Relaxed structures from a DFT study of Si on Al's site at the Sb core of the 30° Shockley partial in AlSb (F-43m)

They can include metastable forms and reference structures, such as a clean host or a free molecule. Learned potentials proposed many of the starting structures, and made any amorphous part.

The defect in the dipole's cell (Al287Sb288Si), relaxed in r2SCAN:
576
Lattice="23.3494 -21.4254 1.0394 22.1577 21.4254 -0.9375 0 0 17.4789" pbc="T T T"
Sb 13.616 10.237 -0.397
Al 16.157 11.124 -0.263
Al 31.303 11.169 -0.339
Sb 18.734 6.682 -0.213
Sb 26.32 6.675 -0.182
Al 21.264 7.564 -0.178
Al 28.834 7.568 -0.242
Sb 21.237 10.24 -0.193
Sb 28.801 10.242 -0.248
Al 23.763 11.129 -0.19
Sb 16.185 13.807 -0.234
Sb 23.77 13.805 -0.151
Al 18.724 14.694 -0.158
Al 26.291 14.701 -0.19
Al 18.807 4.009 -0.14
Al 26.394 4.002 -0.12
Sb 18.793 17.371 -0.063
Sb 26.33 17.375 -0.103
Al 24.01 0.436 0.037
Al 16.47 0.46 0.047
Al 21.332 18.279 -0.036
Sb 13.956 -0.449 0.135
Al 14.079 -3.146 0.286
Al 29.275 -3.122 0.252
Sb 31.918 -7.572 0.422
Al 11.656 -6.729 0.45
Sb 11.606 -4.075 0.427
Sb 34.467 -3.916 0.415
Al 34.448 -6.622 0.524
Sb 9.14 -7.599 0.629
Al 6.686 -3.137 0.76
Al 37.026 -3.071 0.91
Sb 6.854 -0.463 0.97
Al 4.368 0.458 1.037
Sb 44.881 -0.466 1.188
Al 42.389 0.448 1.246
Sb 4.636 3.128 1.323
Sb 37.197 -0.411 1.374
Al 7.212 3.978 1.403
Sb 7.254 6.666 1.503
Al 37.583 4.079 1.616
Sb 37.627 6.741 1.654
Al 9.802 7.528 1.702
Sb 35.077 3.257 1.809
Al 32.593 7.633 1.799
Sb 32.571 10.295 1.821
Al 12.349 11.163 1.761
Sb 10.325 -0.538 1.88
Sb 12.458 2.994 1.872
Sb 14.904 6.655 1.872
Sb 30.101 6.686 1.934
Sb 17.43 10.234 1.934
Al 27.544 11.133 1.945
Al 14.988 3.972 1.967
Al 30.166 4.009 2.002
Sb 22.535 6.675 2.014
Al 17.444 7.553 1.959
Al 25.056 7.564 2.003
Sb 25.025 10.239 1.991
Al 19.965 11.125 1.989
Sb 19.985 13.804 2.028
Sb 27.541 13.806 1.981
Al 22.515 14.699 2.043
Sb 32.745 -0.457 2.116
Sb 20.084 3.116 2.066
Sb 27.661 3.109 2.068
Al 22.607 4.001 2.079
Sb 22.575 17.377 2.139
Al 25.105 18.286 2.108
Sb 25.309 -0.46 2.216
Al 20.227 0.446 2.224
Al 27.82 0.435 2.179
Sb 17.712 -0.449 2.253
Si 12.672 0.383 2.265
Sb 20.403 -18.297 2.397
Al 22.926 -17.393 2.362
Sb 22.999 -14.716 2.444
Al 22.998 -6.69 2.444
Sb 22.935 -4.016 2.368
Al 17.863 -3.122 2.382
Al 25.457 -3.132 2.377
Al 17.978 -13.802 2.503
Al 25.529 -13.826 2.458
Sb 17.982 -11.131 2.525
Sb 25.554 -11.149 2.484
Al 28.089 -10.269 2.534
Al 20.5 -10.249 2.48
Sb 20.477 -7.575 2.456
Sb 28.08 -7.59 2.499
Al 15.411 -6.693 2.527
Sb 15.358 -4.018 2.462
Sb 30.57 -4.018 2.478
Al 33.094 -3.081 2.531
Al 12.928 -10.242 2.647
Al 30.612 -6.697 2.581
Al 10.395 -3.096 2.618
Al 35.057 0.718 2.62
Sb 33.175 -11.196 2.691
Sb 12.896 -7.569 2.652
Sb 35.719 -7.563 2.741
Al 7.895 -6.715 2.836
Sb 7.915 -4.052 2.911
Al 38.267 -6.707 2.979
Sb 38.327 -4.026 3.071
Al 40.889 -3.148 3.169
Sb 3.123 -0.456 3.222
Al 8.238 0.438 3.184
Al 0.621 0.453 3.296
Sb 41.147 -0.478 3.41
Al 38.652 0.396 3.514
Sb 8.486 3.09 3.617
Sb 38.807 3.096 3.75
Al 36.368 7.629 3.848
Sb 11.087 6.591 3.914
Al 11.061 3.881 3.976
Al 33.874 4.185 4.002
Sb 33.833 6.824 3.991
Al 13.613 7.544 4.033
Sb 13.617 10.24 3.972
Al 31.316 11.154 4.029
Al 28.84 7.575 4.124
Sb 28.804 10.248 4.12
Al 16.155 11.131 4.108
Sb 16.178 13.816 4.138
Sb 16.276 3.117 4.192
Sb 31.432 3.108 4.174
Al 18.809 4.005 4.237
Al 26.394 4 4.246
Sb 18.731 6.678 4.159
Sb 26.326 6.675 4.185
Al 21.262 7.563 4.192
Sb 21.237 10.238 4.175
Al 23.763 11.129 4.18
Sb 23.774 13.806 4.218
Al 18.719 14.697 4.215
Al 26.296 14.703 4.183
Al 31.528 0.411 4.326
Sb 23.882 3.108 4.272
Sb 18.78 17.375 4.318
Sb 26.346 17.38 4.272
Al 21.319 18.281 4.335
Sb 21.529 -0.454 4.399
Sb 29.028 -0.464 4.407
Al 24.037 0.436 4.387
Al 16.424 0.456 4.414
Sb 24.178 -18.293 4.539
Al 21.659 -3.126 4.539
Sb 13.879 -0.435 4.502
Al 19.15 -17.4 4.596
Al 26.721 -17.396 4.552
Sb 26.792 -14.717 4.644
Al 21.74 -13.825 4.635
Sb 24.267 -7.583 4.638
Al 19.208 -6.689 4.637
Sb 19.146 -4.016 4.563
Sb 26.738 -4.028 4.584
Al 14.073 -3.137 4.633
Al 29.263 -3.127 4.628
Sb 19.221 -14.72 4.671
Al 29.336 -13.839 4.715
Sb 29.368 -11.153 4.732
Sb 21.759 -11.147 4.662
Al 24.284 -10.259 4.664
Al 16.721 -10.247 4.717
Sb 16.694 -7.577 4.695
Al 26.797 -6.704 4.67
Sb 14.209 -11.137 4.799
Sb 31.922 -7.568 4.791
Al 11.629 -6.667 4.85
Sb 34.484 -3.914 4.78
Al 31.909 -10.266 4.85
Al 34.454 -6.621 4.89
Sb 11.568 -3.976 4.857
Sb 9.137 -7.605 5.004
Al 6.712 -3.144 5.142
Al 35.11 0.718 5.237
Al 37.065 -3.105 5.258
Sb 6.925 -0.467 5.337
Al 4.421 0.456 5.408
Sb 44.84 -0.461 5.56
Al 42.337 0.448 5.641
Sb 37.422 -0.478 5.72
Sb 4.637 3.13 5.696
Al 7.195 4.01 5.786
Al 37.607 4.083 5.946
Sb 7.251 6.689 5.874
Sb 37.634 6.743 6.009
Sb 35.118 3.235 6.132
Al 9.806 7.529 6.068
Al 12.348 11.166 6.131
Sb 12.399 3.048 6.234
Sb 14.904 6.66 6.246
Al 32.586 7.636 6.203
Sb 32.571 10.294 6.207
Al 14.947 3.975 6.339
Al 30.156 4.011 6.339
Sb 30.095 6.687 6.303
Al 17.443 7.555 6.33
Sb 17.431 10.235 6.301
Al 27.538 11.118 6.318
Sb 20.093 3.115 6.436
Sb 27.652 3.107 6.437
Al 22.613 4 6.449
Sb 22.536 6.673 6.382
Al 25.057 7.559 6.37
Sb 25.019 10.232 6.36
Al 19.966 11.122 6.358
Sb 19.986 13.801 6.394
Sb 27.524 13.787 6.359
Al 22.515 14.697 6.41
Sb 32.96 -0.396 6.473
Sb 22.573 17.374 6.501
Al 25.099 18.286 6.475
Sb 17.756 -0.457 6.574
Sb 25.279 -0.465 6.598
Al 20.259 0.444 6.563
Al 27.778 0.433 6.576
Al 22.919 -17.393 6.733
Sb 22.931 -4.019 6.737
Al 17.879 -3.129 6.739
Al 25.452 -3.135 6.748
Sb 20.392 -18.297 6.77
Sb 22.996 -14.715 6.815
Al 25.527 -13.823 6.828
Al 20.501 -10.248 6.848
Sb 20.475 -7.575 6.825
Al 22.995 -6.692 6.814
Sb 15.374 -4.021 6.804
Sb 30.594 -3.995 6.843
Al 12.616 0.421 6.774
Al 17.984 -13.801 6.866
Sb 17.984 -11.131 6.892
Sb 25.556 -11.144 6.853
Al 28.092 -10.263 6.908
Sb 28.089 -7.58 6.871
Al 15.425 -6.699 6.88
Al 30.624 -6.68 6.949
Al 33.125 -3.047 6.889
Al 12.941 -10.283 6.993
Sb 12.925 -7.623 6.975
Sb 33.175 -11.195 7.058
Sb 35.715 -7.561 7.113
Al 7.878 -6.753 7.216
Al 10.38 -3.257 7.175
Sb 7.87 -4.096 7.316
Al 38.261 -6.702 7.359
Sb 38.307 -4.019 7.467
Al 40.865 -3.136 7.547
Sb 3.113 -0.455 7.561
Al 0.621 0.457 7.635
Al 7.996 0.466 7.631
Sb 41.052 -0.457 7.815
Sb 10.371 -0.664 7.866
Al 38.547 0.476 7.965
Sb 8.461 3.103 7.989
Sb 38.785 3.151 8.132
Al 36.372 7.604 8.214
Al 11.054 3.914 8.348
Al 33.871 4.057 8.347
Sb 11.071 6.616 8.298
Sb 33.858 6.727 8.349
Sb 13.615 10.244 8.341
Al 13.608 7.549 8.404
Al 31.301 11.148 8.404
Sb 16.283 3.11 8.546
Sb 31.395 3.132 8.533
Sb 18.737 6.683 8.527
Al 28.832 7.559 8.498
Sb 21.236 10.239 8.546
Sb 28.797 10.23 8.492
Al 16.156 11.127 8.476
Sb 16.183 13.809 8.504
Al 31.606 0.468 8.616
Sb 23.883 3.106 8.645
Al 18.807 4.01 8.6
Al 26.395 3.998 8.619
Sb 26.318 6.671 8.557
Al 21.266 7.564 8.561
Al 23.761 11.126 8.55
Sb 23.763 13.802 8.59
Al 18.722 14.694 8.579
Al 26.283 14.695 8.558
Sb 26.311 17.369 8.648
Sb 29.098 -0.455 8.744
Sb 18.786 17.372 8.674
Al 21.322 18.28 8.698
Sb 14.106 -0.493 8.829
Sb 21.511 -0.455 8.774
Al 24.017 0.433 8.767
Al 16.564 0.45 8.768
Sb 24.176 -18.29 8.906
Al 26.717 -17.391 8.924
Sb 19.145 -4.018 8.932
Al 21.656 -3.126 8.909
Al 19.146 -17.39 8.971
Sb 19.216 -14.711 9.044
Sb 26.792 -14.714 9.012
Al 21.738 -13.82 9.006
Sb 21.759 -11.142 9.033
Al 24.285 -10.256 9.034
Sb 24.269 -7.578 9.008
Al 19.205 -6.692 9.007
Al 26.8 -6.698 9.039
Sb 26.744 -4.02 8.952
Al 14.136 -3.175 9.013
Al 29.274 -3.123 8.992
Al 29.337 -13.842 9.097
Sb 29.367 -11.156 9.107
Al 16.715 -10.255 9.084
Sb 16.691 -7.582 9.062
Sb 14.205 -11.157 9.167
Al 31.907 -10.267 9.22
Sb 31.917 -7.569 9.161
Al 11.691 -6.863 9.213
Sb 11.707 -4.237 9.223
Sb 34.467 -3.914 9.155
Al 34.448 -6.619 9.263
Sb 9.14 -7.624 9.378
Al 6.66 -3.136 9.525
Al 37.027 -3.069 9.648
Sb 6.724 -0.455 9.766
Al 4.267 0.475 9.81
Sb 44.866 -0.464 9.905
Al 42.377 0.451 9.974
Sb 37.198 -0.409 10.111
Sb 4.614 3.136 10.076
Al 7.193 3.982 10.181
Sb 7.248 6.669 10.257
Al 37.582 4.082 10.354
Sb 37.624 6.743 10.393
Sb 35.076 3.256 10.548
Al 9.796 7.539 10.451
Al 32.591 7.619 10.539
Al 12.347 11.167 10.502
Sb 12.447 3.06 10.576
Sb 14.918 6.677 10.609
Sb 32.574 10.276 10.562
Al 14.972 3.998 10.695
Al 30.164 4.002 10.743
Sb 30.098 6.677 10.675
Al 17.452 7.566 10.698
Al 25.056 7.56 10.742
Sb 17.434 10.244 10.673
Sb 25.021 10.233 10.731
Al 19.966 11.128 10.728
Al 27.539 11.12 10.686
Sb 27.532 13.79 10.723
Sb 20.09 3.116 10.803
Sb 27.658 3.105 10.808
Al 22.61 4.002 10.817
Sb 22.536 6.675 10.753
Sb 19.979 13.805 10.767
Al 22.506 14.696 10.784
Sb 10.445 -0.687 10.851
Sb 32.745 -0.457 10.857
Al 27.813 0.432 10.92
Sb 22.552 17.373 10.878
Al 25.074 18.281 10.852
Sb 17.782 -0.456 10.982
Sb 25.3 -0.461 10.959
Al 12.842 0.429 10.989
Al 20.272 0.447 10.957
Sb 20.397 -18.295 11.135
Al 22.919 -17.389 11.1
Sb 22.93 -4.014 11.109
Al 17.893 -3.129 11.117
Al 25.454 -3.132 11.117
Sb 22.996 -14.713 11.183
Al 17.976 -13.799 11.243
Al 25.526 -13.823 11.198
Sb 25.552 -11.146 11.224
Al 20.498 -10.247 11.22
Sb 20.472 -7.573 11.198
Sb 28.078 -7.589 11.243
Al 22.994 -6.689 11.184
Sb 15.399 -4.041 11.198
Sb 30.569 -4.019 11.219
Sb 17.979 -11.127 11.267
Al 28.088 -10.269 11.281
Al 15.436 -6.714 11.261
Al 30.612 -6.698 11.323
Al 33.094 -3.082 11.271
Sb 33.171 -11.188 11.433
Al 12.953 -10.322 11.384
Sb 12.953 -7.675 11.39
Al 10.429 -3.314 11.377
Al 35.057 0.718 11.361
Sb 35.718 -7.56 11.48
Al 7.885 -6.74 11.582
Al 38.266 -6.705 11.718
Sb 7.894 -4.08 11.663
Sb 38.325 -4.024 11.81
Al 40.886 -3.146 11.908
Al 8.174 0.381 11.921
Sb 3.025 -0.461 11.966
Al 0.549 0.461 12.035
Sb 41.148 -0.476 12.147
Al 38.651 0.399 12.254
Sb 8.517 3.039 12.347
Sb 38.803 3.1 12.492
Al 36.372 7.617 12.6
Al 11.087 3.896 12.701
Al 33.874 4.182 12.744
Sb 11.083 6.603 12.659
Sb 33.834 6.821 12.733
Sb 13.616 10.245 12.711
Al 13.613 7.549 12.768
Al 16.155 11.134 12.847
Al 31.313 11.141 12.768
Sb 16.28 3.114 12.913
Sb 31.432 3.106 12.915
Sb 18.737 6.681 12.896
Sb 26.324 6.671 12.925
Al 21.265 7.564 12.931
Al 28.838 7.568 12.864
Sb 21.237 10.239 12.915
Sb 28.802 10.238 12.86
Al 23.762 11.127 12.919
Sb 16.176 13.819 12.878
Al 26.287 14.698 12.921
Sb 23.88 3.107 13.013
Al 18.805 4.008 12.968
Al 26.392 3.997 12.987
Sb 23.767 13.802 12.957
Al 18.716 14.698 12.956
Sb 26.329 17.372 13.003
Sb 29.024 -0.464 13.148
Al 16.502 0.448 13.137
Al 24.034 0.435 13.137
Al 31.525 0.409 13.067
Sb 18.773 17.376 13.059
Al 21.31 18.281 13.079
Sb 14.027 -0.472 13.232
Sb 21.525 -0.451 13.16
Sb 24.161 -18.289 13.281
Al 19.146 -17.397 13.337
Al 26.704 -17.387 13.302
Sb 19.149 -4.013 13.316
Sb 26.734 -4.026 13.326
Al 21.66 -3.123 13.285
Sb 19.217 -14.717 13.413
Sb 26.786 -14.711 13.387
Al 21.737 -13.822 13.376
Sb 21.755 -11.144 13.403
Al 24.281 -10.258 13.405
Sb 24.263 -7.581 13.379
Al 19.209 -6.686 13.385
Al 26.793 -6.701 13.412
Al 14.116 -3.149 13.366
Al 29.261 -3.128 13.369
Al 29.336 -13.848 13.473
Sb 29.368 -11.16 13.479
Al 16.72 -10.243 13.465
Sb 16.695 -7.571 13.452
Sb 31.922 -7.57 13.534
Sb 34.485 -3.914 13.52
Sb 14.216 -11.154 13.564
Al 31.908 -10.269 13.598
Al 11.676 -6.785 13.564
Al 34.454 -6.622 13.632
Sb 11.662 -4.139 13.566
Sb 9.148 -7.623 13.74
Al 6.682 -3.127 13.879
Al 37.066 -3.104 14
Al 35.114 0.717 13.977
Sb 6.788 -0.452 14.067
Al 4.317 0.464 14.133
Sb 44.821 -0.461 14.318
Al 42.322 0.448 14.39
Sb 4.63 3.127 14.432
Sb 37.427 -0.478 14.463
Al 7.22 3.944 14.53
Sb 7.259 6.641 14.616
Al 37.608 4.083 14.694
Sb 37.634 6.744 14.764
Al 9.806 7.512 14.819
Sb 10.279 -0.623 14.898
Sb 12.447 3.049 14.945
Sb 35.118 3.234 14.874
Al 32.586 7.637 14.945
Sb 32.572 10.295 14.95
Al 12.346 11.16 14.873
Sb 14.916 6.674 14.977
Sb 30.095 6.687 15.045
Sb 17.435 10.243 15.04
Al 14.963 3.994 15.061
Al 30.155 4.011 15.08
Sb 22.536 6.674 15.122
Al 17.451 7.564 15.065
Al 25.057 7.561 15.11
Sb 25.022 10.235 15.1
Al 19.969 11.126 15.097
Al 27.541 11.125 15.055
Sb 19.987 13.803 15.134
Sb 27.535 13.796 15.09
Sb 32.961 -0.396 15.212
Sb 20.089 3.116 15.173
Sb 27.651 3.108 15.178
Al 22.61 4 15.188
Al 22.515 14.698 15.15
Sb 22.572 17.374 15.241
Al 25.098 18.284 15.21
Sb 25.276 -0.463 15.347
Al 20.246 0.446 15.33
Al 27.776 0.434 15.319
Sb 17.739 -0.449 15.354
Al 12.636 0.393 15.358
Sb 20.385 -18.297 15.511
Al 22.911 -17.391 15.477
Sb 22.928 -4.017 15.485
Al 17.874 -3.121 15.491
Al 25.449 -3.134 15.491
Sb 22.993 -14.714 15.556
Al 17.982 -13.798 15.611
Al 25.523 -13.821 15.571
Sb 17.982 -11.128 15.641
Sb 25.554 -11.142 15.594
Al 28.091 -10.262 15.648
Al 20.499 -10.246 15.593
Sb 20.472 -7.573 15.573
Sb 28.088 -7.579 15.61
Al 15.419 -6.683 15.638
Al 22.993 -6.691 15.558
Sb 15.367 -4.002 15.574
Sb 30.594 -3.995 15.583
Al 33.125 -3.047 15.629
Al 30.624 -6.68 15.69
Al 10.389 -3.132 15.712
Sb 33.175 -11.208 15.806
Al 12.943 -10.281 15.756
Sb 12.928 -7.624 15.75
Sb 35.714 -7.565 15.854
Al 7.887 -6.726 15.94
Sb 7.904 -4.069 16.022
Al 38.259 -6.704 16.101
Sb 38.307 -4.021 16.209
Al 40.866 -3.138 16.292
Sb 3.102 -0.459 16.319
Al 8.24 0.352 16.281
Al 0.614 0.456 16.392
Sb 41.054 -0.46 16.569
Al 38.549 0.472 16.71
Sb 8.502 3.023 16.727
Sb 38.787 3.147 16.876
Sb 11.087 6.577 17.045
Al 36.368 7.619 16.967
Al 11.067 3.86 17.055
Al 33.872 4.06 17.088
Sb 33.858 6.732 17.092
Al 13.611 7.539 17.138
Sb 16.279 3.119 17.279
Sb 31.396 3.134 17.273
Al 31.609 0.47 17.355
Sb 23.88 3.108 17.385
Sb 21.5 -0.453 17.533
Sb 29.102 -0.453 17.482
Sb 24.178 -18.291 17.645
Al 19.147 -17.392 17.715
Al 26.721 -17.394 17.66
Al 21.738 -13.821 17.748
Sb 24.271 -7.579 17.747
Sb 19.136 -4.012 17.685
Sb 26.747 -4.019 17.692
Al 21.65 -3.125 17.656
Sb 19.218 -14.714 17.785
Sb 26.793 -14.716 17.751
Al 29.341 -13.852 17.824
Sb 29.369 -11.163 17.841
Sb 21.761 -11.144 17.773
Al 24.285 -10.256 17.775
Al 16.711 -10.246 17.832
Sb 16.682 -7.572 17.817
Al 19.199 -6.687 17.755
Al 26.801 -6.696 17.778
Sb 14.198 -11.138 17.935
Al 31.907 -10.27 17.96
